Formula, Symmetry, Case, Method, Remark, Result, experiment
orthorhombic PdRb2Cl3I(110), "Amm2, no. 38", 8.2 Å thin film, hybrid DFT (HSE06), -, theoretical minimum direct band gap 2.691 eV, -
rhombohedral YNaSSe(11-20), "R3m, no. 160", 8.0 Å thin film, hybrid DFT (HSE06), -, theoretical minimum direct band gap 3.188 eV, -
orthorhombic PbTe2(001), "Pnnm, no. 58", 9.5 Å thin film, hybrid DFT (HSE06), -, theoretical minimum direct band gap 1.181 eV, -
rhombohedral CdPb3S2Se2(10-10), "R-3m, no. 166", 6.0 Å thin film, DFT (PBEsol), -, theoretical minimum direct band gap 0.603 eV, -
tetragonal CuScOS(100), "P4/nmm, no. 129", 10.8 Å thin film, HISS, "doubtful: the cells may differ in a second way, such as a distortion that only some of them made, so their differences needn't come from the stated change", theoretical minimum direct band gap 3.072 eV, -
Zn2CdTe3, Cmc21, "(100) surface, 13.1 Å film", HISS, -, theoretical minimum direct band gap 2.860 eV, -
rhombohedral UO2F2, "R-3m, no. 166", "2D sheet, 3 monolayers", HSE06+D3(BJ), -, theoretical minimum direct band gap 5.020 eV; direction-averaged hole mass mh (harmonic mean) 5.215 mₑ, -
monoclinic BiCaO3(010), "P2_1/c, no. 14", 9.0 Å thin film, hybrid DFT (HSE06), -, theoretical minimum direct band gap 2.293 eV, -
tetragonal Ag2TeI4(100), "I4/m, no. 87", 8.0 Å thin film, N12-SX, -, theoretical minimum direct band gap 2.249 eV, -
monoclinic PtSnS2Se2, "Cm, no. 8", "2D sheet, 4 monolayers", HSE06+D3, -, theoretical minimum direct band gap 1.066 eV, -
tetragonal CaSiN2(110), "I-42d, no. 122", 9.2 Å thin film, MS1, -, theoretical minimum direct band gap 3.129 eV, "bulk CaSiN2 (orthorhombic, Pbca): optical gap 4.16 eV (approximate value, diffuse reflection spectrum)"
triclinic CdGe2O5, "P-1, no. 2", -, HSEsol, -, theoretical minimum direct band gap 3.654 eV, -
tetragonal ordered MgS0.5Se0.5(110), "I-42d, no. 122", 6.1 Å thin film, PBEsol+D3, -, theoretical minimum direct band gap 2.857 eV, -
rhombohedral Sc2CF2, "R-3m, no. 166", -, HSE12, -, theoretical minimum direct band gap 2.717 eV, -
MgLa2SnO6, R-3, -, optB88-vdW, -, theoretical minimum direct band gap 4.349 eV, -
monoclinic SnMgPAs(010), "Cc, no. 9", 8.5 Å thin film, GW (G0W0 from PBEsol), -, theoretical minimum direct band gap 2.242 eV, -